DFT-HSE06 predicts that Cu4In2Al2S6TeSe (P1) (pressurized to 1.5 GPa) has a theoretical electronic band gap of 1.90 eV.